Calculations on Sr4Al3InSn4 in P3m1 with LAK (remark: doubtful: it includes the strain energy of another functional's geometry) yield an excess enthalpy over a mechanical mixture of P63/mmc SrInSn and P63/mmc SrAlSn of 9.087 meV per atom.